r2SCAN-D4/SMD//B3LYP-D4 gives Si–Si scission by aqueous NH₄⁺/HF₂⁻ in SiH(SiH₃)(OH)-SiH₃ (Si cluster model) (3 further explicit waters, etchant at 1 mol/L, its parts already together, associative path) (remark: this method missed its lab check) a free energy of the pre-reaction complex with respect to the isolated reactants at 25 °C of 17.6 kJ mol⁻¹, a free energy of TS1 with respect to the isolated reactants at 25 °C (Si–F formation with 2 H transfers) of 55.1 kJ mol⁻¹, a ΔG_IM relative to the sum of the isolated reactants (adduct intermediate, T = 25 °C) of 40.0 kJ mol⁻¹, a relative Gibbs energy of TS2 at 25 °C (Si-Si bond cleavage and 3 H transfers, separated reactants = 0) of 78.5 kJ mol⁻¹ and a Gibbs energy ΔG of the post-reactive complex relative to the reactants at infinite separation (25 °C) of -89.0 kJ mol⁻¹.

optB88-vdW//rev-vdW-DF2 gives the reaction CH3CHCHCH2* → CH2CHCHCH2* + H* on Rh(100) (remark: the same calculation in rev-vdW-DF2 missed its lab check) a forward barrier E_a,fwd, referenced to the adsorbed reactant of 0.38 eV.

BEEF-vdW on rev-vdW-DF2 geometries predicts that an ordered monolayer of the carboxylic acid C7H5F9O2 (R-COOH → RCOO* + H*, R = 1H,1H,2H,2H-perfluorohexyl, H* on a surface anion) on pristine AlN(101̄0) (remark: not checked against measurements; a small difference, which magnifies errors) has an energy change per molecule added on taking the packing density from 2.16 to 2.59 per nm² (negative if energy is released) of -4.6 eV and an energy change per molecule added on taking the packing density from 2.59 to 3.24 per nm² (negative if energy is released) of -5.3 eV.

DD-r2SCAN predicts that a complex of substitutional vanadium on the Si site and a Si vacancy defect in 4H-SiC (in its lowest form at each charge) (remark: the spin is unsure; not checked against measurements) has an E(-1/-2) - E_VBM of 2.56 eV, a shift per unit pressure of the (-1/-2) defect level measured from the valence band edge, E_T − E_V of 2 meV/GPa and a pressure derivative of the (-1/-2) level depth below the conduction-band minimum of 1 meV/GPa.

r2SCAN+rVV10//rev-vdW-DF2 predicts that the reaction Ru(acac)2* → Ru(acac)* + acac* on Al-terminated RuAl(100) precovered with 7.4 Al per nm² (1.61 nm² cell, acac: acetylacetonate) (remark: the same calculation in rev-vdW-DF2 missed its lab check on clean surfaces' barriers; the clean surface was searched harder than the layer; it binds differently on the clean surface; the clean surface's cell may differ in width) has an E_TS(covered) − E_TS(clean), both relative to the gas phase of -0.78 eV.

DFT (r2SCAN) gives the Ni-C pair (Ni on Cu's site and interstitial C) in Cu in #225 (108-site supercell, 3.13 Å apart, sharing 3 host neighbours, C beside 6 Cu) a relaxation volume difference ΔΩ_rel (pair minus sum of isolated defects) of -0.1 Å^3, a maximum displacement d_max of the host atoms of 0.12 angstrom, a Ni Bader charge of -0.05 e, a shortest nickel-copper distance of 2.49 angstrom, an offset Δr(Ni) from the lattice site of 0.04 angstrom and a C Bader charge of -0.92 e.

r2SCAN with HSE06 band edges gives interstitial N in rutile TiO₂ (remark: a lower state may be missing; a charge may not be stable; a further charge may be stable) a maximum stable charge state of 5 e.

DFT (r2SCAN) predicts that a complex of substitutional C on the O site and substitutional Si on the Hf site in o-HfO₂ in #29 (charge -2, at a 4-fold site of O, C1 symmetry, atom: the defect's Si, with 3 O and 1 C as neighbours) has an on-site force constant along the stiffest axis (all other atoms fixed) of 31.1 eV/Å², an on-site force constant along the intermediate principal axis (all other atoms fixed) of 27.8 eV/Å² and a self-force constant along the softest principal axis with the rest of the lattice frozen of 19.0 eV/Å².

r2SCAN+rVV10 predicts that scandium-doped HfO₂, antipolar orthorhombic phase (Pbca), 12.5% of cation sites doped, 3.12% of oxygen sites vacant as compensation (clamped to the polar phase's (111) plane at -2% biaxial strain, in its own lowest orientation, one quasi-random Hf28Sc4O62 cell) (remark: not checked against measurements) has a shortest axis of the pseudocubic unit cell of 4.985 angstrom, an intermediate pseudo-cubic cell parameter of 5.041 angstrom and a maximum pseudocubic lattice parameter of 5.154 angstrom.

DFT (r2SCAN) gives a complex of substitutional Ga and interstitial Cr in Si (net spin 4 μB at charge +1 and 5 μB at charge 0) (remark: such energies were too low in their lab check) a vertical PL energy, conduction band electron captured by the defect at q = +1 of 0.61 eV, an E_opt (vertical), electron photoionization to the conduction band from charge 0 of 0.71 eV, a vertical emission energy for radiative hole capture at charge state 0 of 0.06 eV and a vertical photoionization energy for hole emission from charge state +1 of 0.17 eV.

transition-state theory with Eckart tunneling on PW6B95-D3(BJ)//ωB97X-D3(BJ) gives the gas-phase reaction SiH₂F₂ + SiH₄ ⟶ 2 SiH₃F (remark: not checked against measurements) a log10(k_∞/cm³ molecule⁻¹ s⁻¹) at 100 °C of -35.1, a log10(k_∞/cm³ molecule⁻¹ s⁻¹) at 200 °C of -30.4, a log10(k_∞/cm³ molecule⁻¹ s⁻¹) at 300 °C of -27.3 and a log10(k_∞/cm³ molecule⁻¹ s⁻¹) at 400 °C of -25.1.

r2SCAN+rVV10 predicts that initially clean Ir(111) after adsorption of 1.3 O atoms per nm² (0.76 nm² cell) (remark: from a provisional projection) has an ICOHP_avg,before of retained Ir–Ir back bonds for surface Ir that ends up bonded to 1 added O of -1.53 eV and a final-state average ICOHP of the unbroken back bonds to Ir of surface Ir atoms having 1 added O neighbours of -1.35 eV.

rev-vdW-DF2 predicts that the reaction SiH3CH3* → CH3* + SiH3* on Si-terminated NbSi2(10-12) precovered with 16.9 Nb per nm² (1.53 nm² cell) (remark: this method missed its lab check on clean surfaces' barriers; the surface itself rearranges; the layer rearranges into a lower form than its reference; the layer is metastable; only an estimate, as no saddle converged) has a transition-state energy referenced to the vapour-phase reactant of -1.81 eV.

DFT (r2SCAN) predicts that an additional niobium atom in the amorphous Si₃N₄ matrix (charge 0, mean over cells) (remark: not checked against measurements; a learned potential made the glass; an electronic state is unsure; the guest binds to a flaw of the glass in some cells; a lower path may be missing) has a ΔE‡ for 10 Å migration from the lowest-energy site of 4.90 eV.

DFT (r2SCAN) gives a complex of a Ga vacancy defect and interstitial H in beta-Ga₂O₃ in #12 (on the Ga site with 4 O neighbours at a mean 1.84 Å, net spin 1 μB at charge -1 and 0 μB at charge -2, in a metastable form at charge -2) (remark: the host also self-traps holes; such energies were too low in their lab check) a vertical emission energy for radiative hole capture at charge state -2 of 0.47 eV and a vertical photoionization energy for hole emission from charge state -1 of 2.53 eV.

r2SCAN+rVV10 predicts that Bi₂Te₃ in #166 (tetradymite structure) has a Te Bader charge in its TeBi_3 coordination unit of -0.43 e, a Bi Bader charge in its BiTe_6 coordination unit of 0.76 e and a Te Bader charge in its TeBi_6 coordination unit of -0.66 e.

DFT-PBEsol gives W diffusion along the coincidence interface of Mo(110) with Ta-terminated WC-type TaN(0001) (matched at 15:14 surface cells, rotated by 0.4°, TaN strained by 1.4% and -0.7%) (remark: the same calculation in r2SCAN missed its lab check; an idealized interface) an energy penalty for substitutional occupancy by W relative to its most stable state there of 0.00 eV and an E(W_Mo + V_Mo pair) − E(most stable W state there) of 2.85 eV.

harmonic transition-state theory on optB88-vdW//rev-vdW-DF2 predicts that Ni(CH₂CHCH₂)₂_ad → Ni(CH₂CHCH₂)(CH₂CHCH)_ad + H_ad on δ-Ni₂Si (100) (Ni-terminated, axes b < a < c) (remark: the same calculation in rev-vdW-DF2 missed its lab check on barriers) has a log10 k_fwd (s⁻¹) at 200 °C of 5.4, a log10 k_fwd (s⁻¹) at 300 °C of 6.7 and a log10 k_fwd (s⁻¹) at 400 °C of 7.7.

rev-vdW-DF2 gives an ordered monolayer of the carboxylic acid C7H6O2 (R-COOH → RCOO* + ½ H2, R = phenyl) on bare β-Mo₂N(001) (3.69 molecules per nm², 2 per cell) (remark: r2SCAN+rVV10's magnetism here may be an artefact) an average number of molecule–surface bonds of 2 per molecule and a mean d(O_mol–Mo_surf) of 2.10 angstrom.

r2SCAN molecular dynamics predicts that one impact of a neutral 5 eV F atom on amorphous SiO2 with 1.4 free OH per nm² (incident along the normal, on a line that passes 0.34 Å from O 0.6 Å below the top and 1.46 Å from Si 1.2 Å below the top, slab at 0 K, depths below the host's highest atom, negative above it) (remark: the total energy wasn't well conserved; one trajectory, not a mean; a learned potential made the glass) has a projectile kinetic energy E_k at time 1.3 fs of 5.07 eV, a projectile kinetic energy E_k at time 10 fs of 5.26 eV, a projectile kinetic energy E_k at time 18.7 fs of 4.34 eV, a projectile kinetic energy E_k at time 24.5 fs of 1.27 eV, a projectile kinetic energy E_k at time 41.7 fs of 0.47 eV and a projectile kinetic energy E_k at time 59.7 fs of 0.97 eV.

LAK on r2SCAN geometries gives an O atom (bonded to 2 In and 2 Zn; 3.42 Å from the defect) at an O vacancy with one H 2.5 Å away (charge -1; as H on metal; the missing O was bonded to 2 In and 2 Zn; the metals nearest to the vacant site are In at 1.6 Å, In at 1.9 Å, In at 2.5 Å, Zn at 2.5 Å and Zn at 2.8 Å) in amorphous In-Ga-Zn-O (In:Ga:Zn = 5:1:6) (remark: such values missed their lab check; a learned potential made the glass; it may ionize in a larger cell; metals trap two of the electrons, and in HSE06 such forms are almost never as stable as charge +1; includes a lasting rearrangement of the glass) a ¹⁷O quadrupolar coupling constant C_Q of 3.58 MHz.

r2SCAN with a full core hole gives an O atom (of a hydroxyl; neighbours Ga at 1.89 Å (which has 4 O), Ga at 2.15 Å (5 O); H at 0.999 Å; 1.0 Å from the defect) at interstitial H (charge +1; as a hydroxyl; nearest metals Ga at 2.4 Å, Zn at 2.6 Å, Zn at 2.6 Å, Ga at 2.6 Å and Zn at 2.7 Å) in amorphous oxide of Ga and Zn in the atomic ratio 1:1 (1 eV broadening, energy scale calibrated to ZnO's measured peak) (remark: such values missed their lab check; a learned potential made the glass) an oxygen K-edge photoabsorption onset (defined by σ reaching 0.25 Mb) of 533.19 eV, a centre of gravity of the oxygen K-edge X-ray absorption spectrum over 528–548 eV of 539.58 eV, a 1st peak energy in O K-XANES (of 2 peaks) of 536.1 eV and a position of the 2nd of 2 oxygen K-edge absorption peaks of 540.1 eV.

transition-state theory on r2SCAN+rVV10 gives a single silver atom on the (111) face of gold (remark: this method missed its lab check on barriers) a Γ_hop per path in the easiest direction at 25 °C of 5.3e+10 s⁻¹.

DFT (r2SCAN) predicts that F-43m AlP with [Zn_Al] = 1.5×10²¹ cm⁻³ (6.25% of Al sites) (periodic array of neutral dopants, at the undoped r2SCAN lattice, no spin-orbit coupling) (remark: not checked against measurements) has a folding-corrected band slope dE/dk at the Fermi surface relative to the undoped band's of 1, a Bloch spectral weight of the unfolded band at the Fermi level E_F of 72 %, a Zn contribution to the band at the Fermi level of 6.8 % and a replaced-atom character of the undoped band at the Fermi surface of 1.1 %.

LAK predicts that Ti on Zr's site in a stack of amorphous ZrO₂ between TiN(001) electrodes with 5.2 more O per nm² (2.3 Å from the electrode's outer plane at interface 1, at a site bonded to 1 N + 6 O, 8.6×10¹³ per cm²) (remark: one site in one model; includes a wider rearrangement of the stack; not checked against measurements) has an E_f at the electrode's Fermi level vs. hcp Ti and hcp Zr of 1.06 eV.

ωB97M-V//ωB97X-D3(BJ) gives the product complex of the gas-phase reaction MoH2Cp2 + Si(NH2)4 → MoH2(NH2)Cp + Si(NH2)3(cyclo[CHCHCHCHCH]) (singlet; second reactant: a molecular model of an amino group; surface modeled: silicon nitride) (remark: not checked against measurements) a ΔH(298 K) relative to separated reactants of 174.5 kJ mol⁻¹.

r2SCAN+rVV10 gives a single Cu atom adsorbed on a two-monolayer pseudomorphic Cu film on Mo(110) (remark: the added element's arrangement is assumed) a nearest Cu neighbor distance in the transition-state geometry of the most favorable hop of 2.31 angstrom, a h_TS of the easiest hop (zero at the clean surface's outermost atom) of -0.15 angstrom, a Bader partial charge at the lowest-barrier hop's transition state of -0.10 e and an unsigned Hirshfeld spin moment of the adatom in the transition state for the easiest hop of 0.00 μ_B.

HSE06 on r2SCAN geometries predicts that an O atom (bonded to 2 Ga and 1 Zn; 2.64 Å from the defect) at interstitial H (charge -1; as a hydroxyl; nearest metals Zn at 2.4 Å, Zn at 2.5 Å, Zn at 2.5 Å, Ga at 2.5 Å and Zn at 2.9 Å) in amorphous In-Ga-Zn-O (In:Ga:Zn = 1:1:2) (remark: such values missed their lab check; a learned potential made the glass; it may ionize in a larger cell; metals trap two of the electrons, and in HSE06 such forms are almost never as stable as charge +1) has a ¹⁷O quadrupolar coupling constant C_Q of 5.55 MHz.

r2SCAN-D4//rev-vdW-DF2 predicts that solid Cd2(C7H14NS2)4 (C7H14NS2 has SMILES CC(C)N(C(=S)[S-])C(C)C) (molecular crystal, space group P21/c, 2 formula units per primitive cell) (remark: the same calculation in rev-vdW-DF2 missed its lab check on differences between like compounds; melting and decomposition are ignored; this method overstates metal-organics' vapor pressures, on average over tenfold) has a log10 VP (Pa, 25 °C) of -9.8, a log10 VP (Pa, 225 °C) of 1.7, a log10 VP (Pa, 275 °C) of 3.2, a log10 VP (Pa, 325 °C) of 4.5 and a temperature at which the vapour pressure of the solid reaches 1 Torr of 512 K.

PBEsol ΔSCF on r2SCAN geometries predicts that a complex of an Al vacancy defect and interstitial H in AlAs (charge -2, atom: As with 1 H at 1.51 Å and 3 Al at 2.46 Å, 1.5 Å from the defect) (remark: such values missed their lab check; one k-point can split like atoms by about 0.3 eV) has a ΔBE(As 3d) vs. defect-free bulk of -0.21 eV.

LAK on r2SCAN geometries gives an O atom (bonded to 2 In and 1 Zn; 2.55 Å from the defect) at an O vacancy holding two H (charge 0; as two H on metals; the missing O was bonded to 3 In and 1 Zn; nearest metals In at 2.0 Å, In at 2.1 Å, In at 2.4 Å, Zn at 2.7 Å and In at 3.3 Å) in amorphous In-Zn oxide (In:Zn = 2:1) (remark: such values missed their lab check; a learned potential made the glass) a ¹⁷O quadrupolar coupling constant C_Q of 4.96 MHz.

r2SCAN+rVV10 predicts that the reaction O-AlH2(NEtMe2)* + H2O → O-AlH(OH)(NEtMe2)* + H2 (co-reactant's ligand exchange; following O-H* + AlH3(NEtMe2) → O-AlH2(NEtMe2)* + H2; the grafted Al is bonded to one O and one OH of the surface) on hydroxylated (0001) surface of α-Al₂O₃ with a bridging OH density of 15.3 nm⁻² (1.37 nm² cell) (remark: not checked against measurements) has an adsorption energy before reaction (negative if bound) of -0.70 eV.